Calculated properties

## Ag4MgZn3 (P4/mmm, #123)
r²SCAN results
resistivity times mean free path along worst axis: 9.98 ×10⁻¹⁶ Ω m²